Rb3Na6SbAs2O12 (space group I222, #23); r2SCAN meta-GGA; average bond length from As to its 4 closest atoms 1.710 Å
Sc9HfAl2 (space group P4/mmm), neutral Sc-on-Al antisite, 24-atom cell; r2SCAN-L; near-Fermi-level density of states (DOS, window half-width ≈ 0.4 eV) 1.383 states/eV per atom
ZrP2O6F2 (space group P-3m1, #164), 2D form, 3-layer-thick film; DFT-LDA; ionization potential (IP) 8.24 eV
SmCoSb2 (space group P4/nmm, #129), (100) slab, t_film = 4.3 Å; GGA-PBEsol; surface energy per unit area 0.87 J m⁻²